DFT results

compound	case	method	remark	result
pristine TiN(100)	one impact of a neutral 15 eV Ar atom, incident normally, aim point 0.1 Å from the uppermost atom, N, path passing top-level N at 0.10 Å and Ti 2.2 Å below the top at 0.10 Å, slab at 0 K, depth is distance below the host's highest atom, negative above it	r2SCAN molecular dynamics	one trajectory, not a mean	projectile kinetic energy E_k at time 67.3 fs 4.18 eV; projectile kinetic energy E_k at time 81.2 fs 4.67 eV; projectile kinetic energy E_k at time 93.8 fs 4.78 eV; projectile kinetic energy E_k at time 107.2 fs 4.84 eV; projectile kinetic energy E_k at time 120.3 fs 4.86 eV
p(2×2)-reconstructed Si(100) (initially bare, buckled dimers) after an uptake of 10.2 Cl atoms nm⁻²	one impact of a neutral 25 eV Xe atom, normal incidence, impact parameter 1.55 Å to Cl (0.7 Å below the top) and 1.81 Å to another Cl (1.9 Å below the top), slab at 0 K, depths below the host's highest atom, negative above it	r2SCAN molecular dynamics	one trajectory, not a mean	projectile kinetic energy E_k at time 1.3 fs 25.03 eV; projectile kinetic energy E_k at time 11.6 fs 24.97 eV; projectile kinetic energy E_k at time 22.3 fs 24.53 eV; projectile kinetic energy E_k at time 33.3 fs 22.67 eV; projectile kinetic energy E_k at time 44.9 fs 18.66 eV; projectile kinetic energy E_k at time 57.9 fs 15.22 eV
HCl-dosed β-Si3N4(0001) (5.3 nm⁻² HCl on 6.0 nm⁻² NH2 and 6.0 nm⁻² NH)	one impact of a neutral 25 eV Ar atom, incident along the normal, on a line that passes 1.56 Å from Cl 2.5 Å above the top and 0.60 Å from H 0.7 Å above the top, slab at 0 K, depths below the host's highest atom, negative above it	r2SCAN molecular dynamics	one trajectory, not a mean	projectile kinetic energy E_k at time 39 fs 17.95 eV; projectile kinetic energy E_k at time 46 fs 15.89 eV; projectile kinetic energy E_k at time 71 fs 5.43 eV; projectile kinetic energy E_k at time 72.4 fs 4.58 eV; projectile kinetic energy E_k at time 206.8 fs 0.87 eV; projectile kinetic energy E_k at time 329 fs 1.35 eV
freestanding monolayer h-BN	one impact of a neutral 5 eV O atom, impinging along the normal, aimed 0.1 Å from the highest B, with the line 0.10 Å from an B atom and 1.38 Å from an N atom at the top, surface at 0 K, depths below the host's highest atom (above it negative)	r2SCAN molecular dynamics	the total energy wasn't well conserved; one trajectory, not a mean	projectile kinetic energy E_k at time 1.2 fs 5.04 eV; projectile kinetic energy E_k at time 9.2 fs 5.06 eV; projectile kinetic energy E_k at time 17.3 fs 4.85 eV; projectile kinetic energy E_k at time 26.8 fs 1.20 eV; projectile kinetic energy E_k at time 50.7 fs 0.78 eV; projectile kinetic energy E_k at time 70.4 fs 0.76 eV
bare a-Al2O3	one impact of a neutral 15 eV Ar atom, incident along the normal, aimed at a point 0.1 Å from the middle of the widest gap between the top atoms, trajectory axis 0.60 Å from O sitting 1.6 Å below the top and 1.78 Å from Al sitting 1.7 Å below the top, slab temperature 0 K, depth below the host's uppermost atom (above it counts as negative)	r2SCAN molecular dynamics	one trajectory, not a mean; a learned potential made the glass	projectile kinetic energy E_k at time 110.6 fs 1.54 eV; projectile kinetic energy E_k at time 131.6 fs 2.36 eV; projectile kinetic energy E_k at time 149.6 fs 2.58 eV; projectile kinetic energy E_k at time 167.6 fs 2.60 eV; projectile kinetic energy E_k at time 185.6 fs 2.57 eV
reconstructed F-terminated a-SiO2 surface	one impact of a neutral 25 eV Ar atom, incident along the normal, aimed at a point 0.1 Å from the highest atom, which is F, on a line that passes 0.10 Å from F 0.8 Å above the top and 1.02 Å from Si 0.4 Å below the top, slab at 0 K, depths below the host's highest atom, negative above it	r2SCAN molecular dynamics	the total energy wasn't well conserved; one trajectory, not a mean; a learned potential made the glass	projectile kinetic energy E_k at time 1.2 fs 25.00 eV; projectile kinetic energy E_k at time 7.1 fs 24.85 eV; projectile kinetic energy E_k at time 13.1 fs 22.76 eV; projectile kinetic energy E_k at time 20 fs 10.24 eV; projectile kinetic energy E_k at time 41.5 fs 0.71 eV; projectile kinetic energy E_k at time 74.8 fs 0.69 eV
Si0.5Ge0.5(100)-2×1 passivated with one chlorine atom per dimer atom	one impact of a neutral 15 eV Ar atom, normal incidence, aimed 0.1 Å from the highest atom (Cl), path passing 0.10 Å from Cl 2.0 Å above the top and 0.75 Å from Ge at the top, slab at 0 K, depth below the host's highest atom (negative above)	r2SCAN molecular dynamics	one trajectory, not a mean	projectile kinetic energy E_k at time 1.3 fs 15.01 eV; projectile kinetic energy E_k at time 8.9 fs 14.94 eV; projectile kinetic energy E_k at time 16.6 fs 14.02 eV; projectile kinetic energy E_k at time 25.1 fs 8.33 eV; projectile kinetic energy E_k at time 29.5 fs 3.62 eV; projectile kinetic energy E_k at time 54.4 fs 1.01 eV
clean (0001) surface of ruthenium	one impact of a neutral 50 eV Ar atom, normal incidence, aimed 0.1 Å from the center of the widest gap in the top layer, impact parameters 1.46 and 1.58 Å to two top-layer Ru atoms, slab temperature 0 K, depth measured from the topmost host atom (negative above it)	r2SCAN molecular dynamics	one trajectory, not a mean	projectile kinetic energy E_k at time 0.8 fs 50.04 eV; projectile kinetic energy E_k at time 5 fs 49.92 eV; projectile kinetic energy E_k at time 9.2 fs 49.55 eV; projectile kinetic energy E_k at time 13.4 fs 48.11 eV; projectile kinetic energy E_k at time 17.8 fs 43.10 eV; projectile kinetic energy E_k at time 22.6 fs 29.07 eV
clean (110) surface of tungsten	one impact of a neutral 75 eV Ar atom, normally incident, aimed 0.87 Å from a top-layer W atom and 0.84 Å from one 2.1 Å deep, substrate temperature 0 K, depths relative to the highest substrate atom, negative above it	r2SCAN molecular dynamics	one trajectory, not a mean	projectile kinetic energy E_k at time 19.4 fs 29.87 eV; projectile kinetic energy E_k at time 23.3 fs 39.81 eV; projectile kinetic energy E_k at time 36.4 fs 14.64 eV; projectile kinetic energy E_k at time 49.6 fs 24.14 eV; projectile kinetic energy E_k at time 61.5 fs 25.11 eV; projectile kinetic energy E_k at time 73.3 fs 25.22 eV
clean (111) surface of platinum	one impact of a neutral 4 eV Xe atom, 45° off normal, 0 K slab, initial line of flight 1.61 and 0.84 Å from two Pt atoms of the top layer, depth z positive into the slab from the outermost host atom	r2SCAN molecular dynamics	one trajectory, not a mean	projectile kinetic energy E_k at time 1.3 fs 4.06 eV; projectile kinetic energy E_k at time 27.2 fs 4.09 eV; projectile kinetic energy E_k at time 53.7 fs 4.12 eV; projectile kinetic energy E_k at time 80.1 fs 4.06 eV; projectile kinetic energy E_k at time 107.1 fs 3.67 eV; projectile kinetic energy E_k at time 130.4 fs 2.43 eV
fluorinated (-111)-oriented surface of monoclinic-phase HfO2 with fluorine at 18.3 atoms per square nanometre	one impact of a neutral 25 eV Br atom, 0° off-normal, 0 K slab, initial line of flight 1.14 Å from F (1.0 Å above z = 0) and 1.30 Å from Hf (0.5 Å below), depth z positive into the slab from the outermost host atom	r2SCAN molecular dynamics	one trajectory, not a mean	projectile kinetic energy E_k at time 1.2 fs 25.05 eV; projectile kinetic energy E_k at time 9.3 fs 25.06 eV; projectile kinetic energy E_k at time 17.4 fs 24.73 eV; projectile kinetic energy E_k at time 25.6 fs 22.22 eV; projectile kinetic energy E_k at time 34.7 fs 17.43 eV; projectile kinetic energy E_k at time 45.1 fs 11.82 eV